TaVO5 in P2_1/m, no. 11, at 20 GPa by r2SCANh => calculated Eg (direct) 3.011 eV